Relaxed structures from a DFT study of these cases:
- a Ga dangling bond (backed by three N) with added SH near the interface of SiO2 on the polar faces of GaN
- a Ga dangling bond (backed by three N) near the interface of SiO2 on the polar faces of GaN

They can include metastable forms and reference structures, such as a clean host or a free molecule. Learned potentials proposed many of the starting structures, and made any amorphous part.

A periodic cell (Ga79H6N75O73SSi33, charge +1, net moment 1 μB), relaxed in r2SCAN:
267
Lattice="11.4786 0 0 -0.4415 11.4701 0 0.483 -0.349 25.1699" pbc="T T T"
N 2.301 8.852 0.438
N 8.457 7.205 0.51
N 4.595 11.114 0.603
N 9.38 4.186 0.7
N 6.248 4.884 0.746
N 3.223 5.737 0.715
N 0.117 6.484 0.716
N 5.409 8.014 0.683
N 10.707 9.564 0.826
N 7.72 10.357 0.844
N 1.886 0.464 0.854
N 10.313 1.191 0.907
N 7.195 1.927 0.897
N 1.009 3.472 0.851
N 4.109 2.726 0.968
Ga 10.25 7.737 1.248
Ga 4.072 9.35 1.213
Ga 3.719 0.884 1.339
Ga 8.012 5.436 1.262
Ga 1.879 7.065 1.258
Ga 7.196 8.551 1.32
Ga 1.025 10.091 1.314
Ga 6.758 0.115 1.382
Ga 8.974 2.434 1.429
Ga 2.762 4 1.433
Ga 11.12 4.743 1.357
Ga 4.998 6.207 1.366
Ga 0.562 1.707 1.498
Ga 5.88 3.189 1.522
Ga 9.453 10.891 1.489
N 1.896 7.047 3.247
N 10.247 7.777 3.243
N 4.09 9.316 3.22
N 6.752 0.12 3.347
N 3.68 0.889 3.329
N 11.143 4.724 3.322
N 8.056 5.496 3.257
N 4.986 6.257 3.312
N 7.187 8.537 3.279
N 1.018 10.068 3.28
N 0.581 1.678 3.423
N 8.948 2.438 3.386
N 5.868 3.191 3.439
N 2.766 3.978 3.372
N 9.414 10.844 3.416
Ga 1.913 0.373 3.95
Ga 3.216 5.774 3.937
Ga 0.117 6.527 3.89
Ga 8.502 7.261 3.93
Ga 5.413 8.05 3.917
Ga 2.347 8.816 3.922
Ga 10.738 9.541 3.94
Ga 10.282 1.168 4.011
Ga 7.19 1.898 4.005
Ga 4.085 2.676 3.991
Ga 0.998 3.475 3.988
Ga 9.368 4.239 3.954
Ga 6.313 4.998 3.975
Ga 7.634 10.314 3.968
Ga 4.544 11.077 3.952
N 1.898 0.37 5.91
N 7.176 1.909 5.948
N 0.998 3.459 5.933
N 9.362 4.238 5.913
N 6.301 4.998 5.931
N 3.232 5.763 5.892
N 0.125 6.526 5.873
N 8.5 7.272 5.9
N 5.426 8.044 5.9
N 2.352 8.823 5.891
N 10.743 9.556 5.9
N 7.635 10.317 5.932
N 4.548 11.081 5.925
N 10.279 1.156 5.961
N 4.084 2.684 5.952
Ga 3.652 0.88 6.54
Ga 0.588 1.652 6.529
Ga 8.94 2.441 6.536
Ga 5.867 3.211 6.549
Ga 2.764 3.991 6.523
Ga 11.137 4.738 6.495
Ga 1.906 7.035 6.49
Ga 10.262 7.791 6.527
Ga 9.412 10.818 6.546
Ga 6.757 0.122 6.566
Ga 8.049 5.508 6.585
Ga 4.987 6.269 6.568
Ga 7.187 8.542 6.57
Ga 4.113 9.303 6.567
Ga 1.014 10.071 6.562
N 1.931 7.036 8.43
N 6.766 0.129 8.532
N 3.645 0.884 8.503
N 0.603 1.642 8.491
N 8.927 2.435 8.473
N 5.858 3.219 8.51
N 2.742 4.003 8.485
N 11.123 4.725 8.452
N 10.25 7.796 8.488
N 7.197 8.547 8.547
N 1.015 10.077 8.545
N 9.433 10.812 8.505
N 8.025 5.503 8.559
N 4.99 6.264 8.55
N 4.128 9.301 8.552
Ga 10.277 1.166 9.041
Ga 4.072 2.7 9.025
Ga 0.967 3.445 9.023
Ga 0.153 6.532 8.977
Ga 7.172 1.934 9.143
Ga 9.355 4.206 9.113
Ga 2.335 8.79 9.137
Ga 4.551 11.114 9.118
Ga 1.903 0.38 9.211
Ga 6.267 4.975 9.25
Ga 3.218 5.778 9.154
Ga 8.506 7.273 9.207
Ga 5.463 8.02 9.214
Ga 10.742 9.541 9.199
Ga 7.675 10.332 9.171
N 0.213 6.555 10.847
N 10.257 1.185 10.931
N 3.998 2.73 10.936
N 0.858 3.497 11.03
N 7.129 1.946 11.102
N 9.334 4.195 11.053
N 3.222 5.749 11.133
N 2.374 8.778 11.092
N 7.737 10.357 11.123
N 4.541 11.134 11.113
N 8.501 7.255 11.206
N 10.786 9.488 11.239
N 1.927 0.385 11.258
N 6.212 4.946 11.282
N 5.48 8.034 11.252
Ga 2.681 3.973 11.499
Ga 11.056 4.884 11.522
Ga 4.124 9.327 11.494
Ga 6.805 0.145 11.714
Ga 3.743 1.004 11.715
Ga 8.93 2.408 11.696
Ga 10.338 7.62 11.661
Ga 9.526 10.892 11.708
Ga 0.444 1.534 11.782
Ga 5.732 3.11 11.755
Ga 8.019 5.432 11.806
Ga 1.87 7.005 11.796
Ga 7.268 8.617 11.909
Ga 1.089 10.017 11.909
Ga 4.926 6.261 11.995
O 10.669 5.99 13.052
O 10.888 0.213 13.236
O 4.841 2.107 13.229
H 1.67 6.895 13.303
S 1.625 2.862 13.421
O 6.637 -0.149 13.459
O 8.98 2.008 13.466
O 8.253 5.185 13.586
H 0.683 3.791 13.684
O 7.409 8.96 13.698
O 1.465 9.758 13.654
O 4.754 6.325 13.816
Si 9.812 0.907 14.303
Si 9.666 5.526 14.261
Si 7.05 10.367 14.437
Si 4.985 2.441 14.843
O 8.44 11.156 14.84
O 6.068 3.659 14.899
O 3.135 8.064 14.913
Si 2.369 9.494 14.949
O 10.315 4.242 14.997
O 3.529 10.645 14.956
Si 3.884 6.651 15.146
O 2.755 5.452 15.311
O 9.642 6.796 15.263
O 3.544 2.94 15.404
O 10.62 1.666 15.494
O 5.444 1.192 15.738
O 6.06 10.216 15.725
O 1.034 3.436 15.985
O 7.356 5.886 16.009
Si 4.71 11.078 15.991
Si 10.911 3.164 16.053
Si 2.544 4.033 16.07
Si 6.787 4.356 16.182
O 1.52 9.58 16.305
Si 8.535 6.954 16.426
O 4.713 6.753 16.573
O 8.221 8.535 16.634
O 7.929 3.343 16.703
O 10.501 9.92 16.879
O 5.656 4.472 17.342
Si 0.493 9.618 17.527
Si 9.019 9.671 17.496
O 4.182 10.835 17.494
O 10.323 3.324 17.555
O 2.817 4.186 17.611
O 8.089 10.982 17.694
O 9.13 6.46 17.849
Si 5.277 5.958 17.901
Si 8.775 3.215 18.093
O 0.516 8.187 18.308
O 0.932 10.811 18.551
O 6.626 6.499 18.665
O 8.504 1.832 18.851
Si 4.839 -0.146 19.028
Si 7.977 0.314 19.008
Si 2.809 4.923 19.032
O 4.136 5.863 19.042
O 9.358 9.2 19.015
O 6.388 0.271 19.145
O 8.317 4.39 19.115
Si 8.143 6.006 19.06
O 1.493 5.84 19.213
O 3.973 1.206 19.284
Si 0.992 7.33 19.605
O 3.992 10.086 20.014
Si 1.184 -0.115 20.078
O 2.888 3.695 20.052
O 1.63 1.427 20.297
Si 3.111 2.121 20.323
O 2.259 8.083 20.256
O 8.125 11.078 20.349
Si 9.419 10.115 20.364
O 8.608 6.655 20.451
O 10.675 11.125 20.465
O 11.236 7.144 20.654
Si 2.854 9.411 20.963
O 1.657 10.494 21.091
Si 9.778 7.382 21.305
O 9.493 8.969 21.486
O 3.952 2.18 21.696
O 5.367 0.034 22.325
O 3.248 8.957 22.48
Si 4.841 1.462 22.816
O 9.667 6.754 22.82
O 5.739 8.951 23.397
O 4.927 4.469 23.5
O 11.066 4.583 23.538
O 1.133 7.636 23.5
O 6.049 2.23 23.589
O 9.779 2.221 23.619
O 8.368 4.413 23.631
O 2.331 5.029 23.559
O 1.128 1.189 23.733
O 6.976 6.554 23.651
O 7.794 -0.251 23.804
O 4.274 6.907 23.796
O 8.323 8.63 23.831
Si 2.289 8.698 23.783
O 9.92 10.646 23.828
Ga 5.609 10.689 23.771
Ga 0.767 5.89 23.92
Si 8.531 7.043 23.937
O 1.619 10.188 23.89
O 3.712 0.999 23.96
Si 9.795 3.762 24.042
Ga 6.609 4 23.962
Ga 10.861 0.889 24.099
Si 3.78 5.376 24.084
Si 5.737 7.552 24.079
Si 8.451 10.164 24.241
Si 2.311 0.267 24.261
H 7.645 1.546 25.04
H 1.502 3.069 24.997
H 11.136 9.339 24.979
H 4.678 2.405 25.122

A periodic cell (Ga79H6N75O73SSi33, charge +2), relaxed in r2SCAN:
267
Lattice="11.4786 0 0 -0.4415 11.4701 0 0.483 -0.349 25.1699" pbc="T T T"
N 2.306 8.84 0.434
N 8.462 7.194 0.506
N 4.602 11.1 0.596
N 9.387 4.175 0.702
N 6.254 4.874 0.743
N 3.228 5.726 0.716
N 0.121 6.472 0.716
N 5.415 8.003 0.677
N 10.712 9.551 0.823
N 7.727 10.344 0.843
N 1.889 0.451 0.858
N 10.322 1.179 0.91
N 7.201 1.915 0.893
N 1.015 3.461 0.857
N 4.112 2.718 0.972
Ga 1.884 7.056 1.246
Ga 10.253 7.726 1.237
Ga 4.077 9.338 1.2
Ga 3.727 0.872 1.322
Ga 8.018 5.426 1.251
Ga 7.201 8.539 1.31
Ga 1.03 10.077 1.304
Ga 6.764 0.102 1.368
Ga 8.98 2.421 1.418
Ga 2.767 3.992 1.433
Ga 11.126 4.732 1.353
Ga 5.004 6.197 1.355
Ga 0.568 1.696 1.497
Ga 5.888 3.178 1.511
Ga 9.459 10.877 1.482
N 1.901 7.04 3.243
N 10.25 7.768 3.239
N 4.094 9.305 3.215
N 6.757 0.108 3.34
N 3.685 0.876 3.322
N 11.15 4.714 3.33
N 8.061 5.489 3.251
N 4.992 6.249 3.306
N 7.192 8.525 3.274
N 1.022 10.056 3.277
N 0.587 1.67 3.433
N 8.953 2.427 3.381
N 5.876 3.181 3.434
N 2.77 3.969 3.383
N 9.42 10.832 3.415
Ga 1.921 0.358 3.933
Ga 9.367 4.229 3.936
Ga 3.223 5.774 3.919
Ga 0.121 6.524 3.873
Ga 8.508 7.253 3.922
Ga 5.418 8.043 3.904
Ga 2.353 8.808 3.913
Ga 10.744 9.529 3.933
Ga 4.551 11.064 3.938
Ga 10.282 1.155 3.997
Ga 7.195 1.884 3.99
Ga 4.096 2.659 3.971
Ga 1.002 3.466 3.987
Ga 6.32 4.989 3.958
Ga 7.637 10.302 3.955
N 1.905 0.353 5.904
N 7.184 1.895 5.939
N 4.099 2.666 5.942
N 9.359 4.23 5.904
N 6.308 4.991 5.92
N 3.239 5.769 5.885
N 0.128 6.527 5.865
N 8.507 7.264 5.901
N 5.432 8.041 5.892
N 2.355 8.816 5.893
N 10.75 9.545 5.903
N 7.636 10.306 5.926
N 4.553 11.069 5.919
N 10.278 1.142 5.959
N 1.004 3.451 5.97
Ga 3.659 0.862 6.525
Ga 0.586 1.611 6.49
Ga 8.942 2.435 6.521
Ga 5.883 3.202 6.526
Ga 2.808 3.992 6.465
Ga 11.118 4.755 6.454
Ga 5.002 6.269 6.547
Ga 1.904 7.034 6.481
Ga 10.265 7.785 6.529
Ga 9.41 10.799 6.532
Ga 6.759 0.11 6.554
Ga 8.051 5.502 6.579
Ga 7.191 8.533 6.561
Ga 4.118 9.294 6.561
Ga 1.018 10.059 6.562
N 11.124 4.724 8.447
N 1.92 7.035 8.427
N 6.764 0.12 8.528
N 3.643 0.865 8.492
N 0.604 1.633 8.507
N 8.931 2.434 8.461
N 5.871 3.214 8.489
N 2.781 4.005 8.471
N 5.007 6.261 8.531
N 10.26 7.78 8.501
N 7.199 8.537 8.543
N 9.433 10.794 8.496
N 8.036 5.494 8.56
N 4.128 9.29 8.557
N 1.014 10.081 8.56
Ga 0.998 3.454 8.692
Ga 10.258 1.149 9.016
Ga 4.101 2.669 8.988
Ga 0.156 6.519 9.005
Ga 7.176 1.924 9.123
Ga 9.36 4.197 9.119
Ga 3.234 5.803 9.114
Ga 2.334 8.787 9.137
Ga 4.551 11.102 9.121
Ga 1.916 0.377 9.232
Ga 6.273 4.968 9.236
Ga 8.508 7.267 9.209
Ga 5.468 8.014 9.211
Ga 10.742 9.53 9.2
Ga 7.671 10.32 9.159
N 10.219 1.151 10.897
N 4.022 2.685 10.889
N 0.211 6.479 10.878
N 7.127 1.935 11.082
N 9.346 4.18 11.057
N 3.231 5.767 11.075
N 2.362 8.761 11.1
N 7.72 10.339 11.116
N 4.527 11.122 11.123
N 8.496 7.249 11.206
N 1.922 0.392 11.3
N 6.204 4.935 11.276
N 5.473 8.021 11.256
N 10.782 9.469 11.258
Ga 2.82 3.989 11.438
Ga 4.116 9.312 11.501
Ga 6.796 0.136 11.702
Ga 8.918 2.394 11.679
Ga 5.747 3.096 11.746
Ga 11.016 4.863 11.662
Ga 10.334 7.592 11.688
Ga 9.5 10.863 11.686
Ga 3.746 1.001 11.761
Ga 0.366 1.424 11.815
N 0.842 3.392 11.783
Ga 8.01 5.428 11.801
Ga 1.871 6.982 11.788
Ga 7.258 8.607 11.919
Ga 1.089 10 11.927
Ga 4.932 6.259 12.006
O 10.624 6.064 13.093
O 10.956 0.313 13.217
O 4.817 2.12 13.212
H 1.703 6.809 13.299
S 1.741 3.405 13.353
O 6.667 -0.061 13.46
O 9.002 2.047 13.451
O 8.223 5.216 13.582
O 7.356 8.997 13.699
O 1.443 9.745 13.669
H 1.515 4.681 13.776
O 4.684 6.272 13.82
Si 9.836 0.963 14.3
Si 9.614 5.574 14.299
Si 7.054 10.424 14.43
Si 4.922 2.489 14.828
O 8.495 11.165 14.772
O 6.023 3.686 14.9
O 3.147 8.084 14.893
O 3.528 10.655 14.94
O 10.261 4.29 15.021
Si 2.367 9.505 14.959
Si 3.872 6.67 15.176
O 3.451 3.026 15.3
O 9.594 6.853 15.279
O 2.706 5.517 15.428
O 10.627 1.716 15.493
O 5.34 1.251 15.748
O 6.073 10.319 15.727
O 0.995 3.524 16.041
O 7.345 5.886 16.017
Si 4.685 11.122 15.993
Si 10.887 3.22 16.068
Si 2.51 4.065 16.141
Si 6.758 4.362 16.193
O 1.527 9.587 16.316
Si 8.499 6.978 16.457
O 4.724 6.788 16.581
O 7.883 3.33 16.711
O 8.178 8.556 16.667
O 10.496 9.898 16.866
O 5.627 4.493 17.347
Si 0.485 9.611 17.531
Si 9.018 9.68 17.509
O 4.157 10.855 17.489
O 10.278 3.345 17.563
O 2.869 4.106 17.667
O 8.113 11.009 17.696
Si 5.266 5.98 17.916
O 9.111 6.473 17.865
Si 8.736 3.221 18.104
O 0.516 8.173 18.298
O 0.907 10.806 18.558
O 6.613 6.52 18.675
O 8.477 1.842 18.873
Si 4.829 -0.144 19.031
Si 7.974 0.315 19.017
O 4.12 5.875 19.048
O 9.371 9.211 19.024
O 6.385 0.248 19.132
O 8.274 4.399 19.118
Si 2.814 4.908 19.062
Si 8.125 6.015 19.077
O 1.489 5.822 19.189
O 3.981 1.218 19.301
Si 0.989 7.314 19.594
O 3.976 10.082 20.004
Si 1.175 -0.118 20.087
O 2.887 3.704 20.108
O 1.634 1.421 20.305
Si 3.111 2.121 20.346
O 2.255 8.065 20.25
Si 9.42 10.121 20.378
O 8.118 11.074 20.356
O 8.597 6.66 20.466
O 10.667 11.141 20.486
O 11.233 7.128 20.643
Si 2.845 9.398 20.954
O 1.645 10.476 21.091
Si 9.783 7.379 21.306
O 9.505 8.967 21.493
O 3.946 2.17 21.722
O 5.377 0.028 22.318
O 3.246 8.946 22.471
Si 4.849 1.449 22.826
O 9.68 6.746 22.821
O 5.741 8.935 23.386
O 4.933 4.454 23.501
O 11.074 4.565 23.538
O 1.134 7.623 23.5
O 6.055 2.216 23.602
O 9.779 2.205 23.629
O 8.377 4.405 23.635
O 2.333 5.013 23.564
O 6.981 6.539 23.646
O 1.139 1.183 23.738
O 7.802 -0.263 23.805
O 4.277 6.894 23.794
O 8.323 8.616 23.831
Si 2.291 8.686 23.774
O 9.929 10.632 23.833
Ga 5.619 10.673 23.757
Ga 0.77 5.877 23.912
Si 8.536 7.029 23.93
O 1.619 10.175 23.894
O 3.728 0.972 23.975
Si 9.801 3.748 24.04
Ga 6.616 3.99 23.955
Ga 10.871 0.876 24.093
Si 3.784 5.363 24.08
Si 5.742 7.538 24.069
Si 8.459 10.151 24.238
Si 2.317 0.254 24.262
H 7.65 1.535 25.036
H 1.509 3.058 25.002
H 11.141 9.328 24.976
H 4.68 2.405 25.126

A periodic cell (Ga79H6N75O73SSi33), relaxed in r2SCAN:
267
Lattice="11.4786 0 0 -0.4415 11.4701 0 0.483 -0.349 25.1699" pbc="T T T"
N 2.281 8.869 0.429
N 8.439 7.225 0.501
N 4.578 11.126 0.586
N 9.359 4.204 0.686
N 6.231 4.902 0.732
N 3.206 5.754 0.698
N 0.097 6.499 0.7
N 5.394 8.029 0.67
N 1.865 0.477 0.846
N 0.991 3.491 0.835
N 10.688 9.579 0.814
N 7.702 10.367 0.823
N 10.294 1.208 0.893
N 7.175 1.943 0.88
N 4.091 2.745 0.953
Ga 1.86 7.078 1.248
Ga 10.232 7.753 1.241
Ga 4.055 9.364 1.205
Ga 3.702 0.901 1.324
Ga 11.101 4.759 1.348
Ga 7.994 5.454 1.258
Ga 7.178 8.566 1.317
Ga 1.004 10.106 1.314
Ga 6.741 0.13 1.367
Ga 8.953 2.45 1.417
Ga 2.744 4.019 1.422
Ga 4.979 6.222 1.359
Ga 0.543 1.727 1.486
Ga 5.863 3.205 1.512
Ga 9.433 10.906 1.475
N 8.034 5.514 3.247
N 1.877 7.059 3.229
N 10.226 7.791 3.23
N 4.072 9.329 3.206
N 6.733 0.137 3.328
N 3.664 0.905 3.307
N 11.122 4.743 3.307
N 4.966 6.272 3.301
N 7.167 8.552 3.271
N 1 10.079 3.273
N 0.562 1.698 3.404
N 8.927 2.455 3.366
N 5.853 3.209 3.424
N 2.749 3.997 3.356
N 9.393 10.86 3.397
Ga 1.896 0.393 3.934
Ga 9.348 4.254 3.946
Ga 3.196 5.791 3.937
Ga 0.099 6.544 3.885
Ga 8.485 7.277 3.929
Ga 5.392 8.062 3.917
Ga 2.33 8.822 3.916
Ga 10.714 9.555 3.932
Ga 4.526 11.091 3.94
Ga 10.262 1.187 3.994
Ga 7.171 1.915 3.999
Ga 4.069 2.694 3.978
Ga 0.98 3.495 3.979
Ga 6.292 5.014 3.975
Ga 7.613 10.331 3.959
N 1.882 0.39 5.882
N 10.258 1.176 5.931
N 7.158 1.925 5.938
N 4.072 2.702 5.926
N 0.979 3.484 5.912
N 9.34 4.253 5.896
N 6.277 5.016 5.927
N 3.21 5.782 5.886
N 0.106 6.548 5.857
N 8.482 7.288 5.897
N 5.404 8.053 5.894
N 2.336 8.819 5.878
N 10.714 9.569 5.886
N 7.61 10.334 5.916
N 4.53 11.091 5.903
Ga 3.641 0.901 6.519
Ga 0.566 1.675 6.512
Ga 8.926 2.457 6.535
Ga 2.75 4.005 6.52
Ga 11.115 4.762 6.491
Ga 1.879 7.037 6.515
Ga 10.248 7.802 6.532
Ga 1 10.082 6.519
Ga 9.386 10.846 6.528
Ga 6.733 0.14 6.564
Ga 5.847 3.225 6.554
Ga 8.029 5.517 6.584
Ga 4.959 6.28 6.585
Ga 7.163 8.56 6.562
Ga 4.092 9.317 6.563
N 0.583 1.666 8.449
N 11.099 4.759 8.421
N 6.741 0.146 8.522
N 3.643 0.904 8.463
N 8.92 2.451 8.465
N 5.847 3.233 8.508
N 2.742 4.013 8.456
N 1.893 7.022 8.463
N 10.233 7.812 8.502
N 7.162 8.568 8.533
N 4.104 9.314 8.542
N 1.007 10.075 8.472
N 9.399 10.85 8.478
N 8.008 5.514 8.551
N 4.958 6.272 8.57
Ga 4.054 2.714 9.04
Ga 0.956 3.485 9.023
Ga 0.118 6.522 9.044
Ga 1.891 0.384 9.128
Ga 10.275 1.193 9.056
Ga 7.168 1.949 9.146
Ga 9.357 4.221 9.12
Ga 2.308 8.791 9.126
Ga 10.731 9.602 9.124
Ga 4.524 11.133 9.121
Ga 3.188 5.755 9.207
Ga 8.462 7.29 9.175
Ga 5.431 8.034 9.223
Ga 7.649 10.354 9.17
Ga 6.255 4.987 9.263
N 4.014 2.728 10.943
N 0.895 3.501 10.932
N 10.291 1.209 10.959
N 9.344 4.197 11.043
N 0.12 6.545 10.962
N 1.911 0.353 11.084
N 7.15 1.954 11.093
N 2.339 8.764 11.068
N 10.778 9.576 11.129
N 7.71 10.379 11.11
N 4.51 11.145 11.115
N 3.173 5.709 11.194
N 8.463 7.297 11.187
N 6.231 4.971 11.29
N 5.446 8.046 11.259
Ga 10.275 7.783 11.426
Ga 4.08 9.336 11.49
Ga 0.542 1.674 11.623
Ga 2.637 3.889 11.618
Ga 11.099 4.777 11.608
Ga 6.774 0.17 11.719
Ga 3.668 1.006 11.698
Ga 8.948 2.414 11.72
Ga 9.499 10.927 11.715
Ga 5.751 3.124 11.756
Ga 8.059 5.447 11.8
Ga 1.831 7.004 11.849
Ga 1.075 10.059 11.846
Ga 7.227 8.656 11.925
Ga 4.901 6.253 11.997
O 5.016 2.199 13.243
O 10.702 -0.058 13.331
S 1.935 2.192 13.351
O 11.138 5.237 13.363
H 1.669 7.003 13.359
O 6.588 -0.149 13.458
O 9.016 1.986 13.485
O 8.463 5.274 13.538
O 1.511 9.781 13.586
O 7.395 9.005 13.712
O 4.768 6.306 13.824
Si 9.774 0.834 14.338
Si 9.861 5.341 14.33
H 1.344 2.674 14.497
Si 6.99 10.394 14.47
Si 5.064 2.527 14.84
O 6.233 3.654 14.946
O 3.248 8.153 14.893
Si 2.378 9.53 14.909
O 3.459 10.746 14.979
O 8.294 11.234 14.997
Si 3.932 6.707 15.152
O 9.841 6.723 15.231
O 3.626 3.129 15.333
O 9.996 4.142 15.398
O 2.731 5.589 15.38
O 10.692 1.583 15.476
O 5.969 10.219 15.732
O 5.398 1.252 15.767
O 1.018 3.469 15.87
Si 2.542 4.116 16.022
O 7.54 5.793 16.045
Si 4.659 11.139 16
Si 10.906 3.056 16.133
Si 6.921 4.293 16.259
O 1.497 9.527 16.254
Si 8.726 6.88 16.396
O 4.814 6.774 16.553
O 8.338 8.457 16.601
O 7.944 3.206 16.873
O 10.518 9.951 16.916
O 5.722 4.466 17.345
Si 0.521 9.625 17.512
Si 9.039 9.624 17.502
O 4.149 10.875 17.511
O 2.765 4.151 17.584
O 10.421 3.068 17.69
O 8.078 10.909 17.75
Si 5.36 5.957 17.876
O 9.262 6.424 17.864
Si 8.858 3.104 18.21
O 0.544 8.215 18.338
O 1.002 10.828 18.511
O 6.719 6.456 18.661
Si 4.838 -0.142 19.044
O 8.535 1.753 19.015
Si 2.844 4.923 18.984
O 4.178 5.852 18.98
O 9.373 9.129 19.019
Si 7.984 0.238 19.074
Si 8.245 5.971 19.053
O 6.395 0.225 19.185
O 8.456 4.359 19.169
O 1.541 5.853 19.176
O 4.005 1.227 19.314
Si 1.027 7.324 19.606
Si 1.196 -0.107 20.032
O 2.921 3.713 20.03
O 3.979 10.092 20.025
O 1.639 1.434 20.274
Si 3.115 2.141 20.322
O 2.286 8.067 20.284
Si 9.455 10.063 20.352
O 8.118 10.962 20.402
O 10.674 11.127 20.371
O 8.662 6.645 20.454
O 11.29 7.081 20.667
Si 2.844 9.419 20.971
O 1.63 10.487 21.072
Si 9.836 7.352 21.312
O 9.615 8.947 21.493
O 3.915 2.205 21.719
O 5.355 0.056 22.313
O 3.236 8.995 22.498
Si 4.82 1.475 22.817
O 9.684 6.748 22.837
O 5.739 8.963 23.38
O 4.915 4.488 23.484
O 11.062 4.578 23.527
O 2.318 5.051 23.542
O 1.118 7.649 23.489
O 6.027 2.245 23.59
O 9.759 2.233 23.605
O 8.353 4.42 23.612
O 6.973 6.573 23.64
O 1.114 1.21 23.722
O 7.777 -0.236 23.788
O 4.268 6.924 23.78
O 8.327 8.647 23.794
Si 2.263 8.719 23.786
Ga 5.592 10.7 23.758
O 9.904 10.668 23.811
Ga 0.749 5.902 23.908
Si 8.527 7.063 23.927
O 1.576 10.202 23.884
O 3.699 0.992 23.959
Si 9.778 3.774 24.03
Ga 6.594 4.017 23.954
Ga 10.846 0.907 24.089
Si 3.768 5.396 24.07
Si 5.73 7.566 24.067
Si 8.436 10.18 24.222
Si 2.287 0.279 24.256
H 7.625 1.562 25.023
H 1.483 3.089 24.981
H 11.122 9.353 24.967
H 4.665 2.428 25.109
